First-principles data

Calculations on the (101) surface of Zr2TiGa2 (P4/mbm) (9.9 Å film) with DFT-r2SCAN (remark: doubtful) yield an E_vac − EF of 3.64 eV.
With BEEF-vdW, we obtain for Mg11AuZn2Ga2 (P1) (mid pair) an electronic DOS in a window of about ±0.4 eV centered on the Fermi energy of 0.374 states/eV per atom.
With DFT-PBEsol, we obtain for a neutral La vacancy in LaScFe2O6 (R3) (40-atom cell, from the pure elements) (remark: doubtful) an E_f of 7.46 eV.
Calculations on a neutral Ba vacancy in Ba2ScPd4Sb3 (P-4m2) (30-atom cell, from the pure elements) with optB88-vdW (remark: doubtful: it includes the strain energy of another functional's geometry) yield an E_f of 3.15 eV.
With PBEsol+DMFT, we obtain for Sc2FeRu3C2P2 (Cm) a highest long-lived on-site d-electron moment in the paramagnetic (PM) phase of 0.207 μB, a max. instantaneous d moment of 1.713 μB and a m*/m_band of 1.153.
With r²SCAN+SOC, we obtain for a Cd-on-Ca substitution (14-fold site) in Ca5MgGa2 (Fmmm) (substituted fraction x = 1/20) an electronic DOS in a window of about ±0.4 eV centered on the Fermi energy of 0.769 states/eV per atom.
Calculations on a sheet of InGaSSe (P3m1) (2 layers) with PBEsol+D3(BJ) (remark: doubtful) yield a conduction band minimum below the vacuum level of 4.49 eV.
With DFT-r2SCAN, we obtain for ZrIrPdAl(110) surface (F-43m) (4.5 Å thick film) an E_vac − EF of 3.88 eV.
Calculations on Fr2CuF6 (Fm-3m) with DFT-r2SCAN (remark: doubtful: the cells may differ in a second way, such as a distortion that only some of them made, so their differences needn't come from the stated change) yield an electronic DOS in a window of about ±0.4 eV centered on the Fermi energy of 0.312 states/eV per atom.
Calculations on a neutral Mg vacancy defect (4-fold site) in Mg5Ga4Al4 (P-1) (26-atom cell, chemical potentials of the pure elements) with PET-OMAD-S (machine-learned potential) yield an E_f of 1.03 eV.
With HSE12, we obtain for Ba3CoC4 (P-1) a calculated VBM–CBM gap of 0.00 eV.
With SOGGA, we obtain for CsVSSe2(100) surface (P-1) (10.9 Å thick film) a maximum local spin moment of 0.909 μB.
Calculations on the (001) surface of ZrCrB (P4/nmm) (6.7 Å film) with SCAN+rVV10 yield an electronic DOS in a window of about ±0.2 eV centered on the Fermi energy of 0.784 states/eV per atom.
Calculations on a Nb-on-Ta substitution in TaW7 (P-4m2) (substituted fraction x = 1/4) with DFT-r2SCAN yield a substitution energy of 0.13 eV.
With DFT-r2SCAN, we obtain for Pb2CdSnTe4 (P4mm) a length of lattice vector a of 4.534 Å and a unit cell dimension c of 12.71 Å.
With DFT-PBEsol, we obtain for a Mg-on-vanadium substitution in NbVO5 (Pnma) (substituted fraction x = 1/4) a net μ_spin per cell of 3 μB and a maximum local spin moment of 0.696 μB.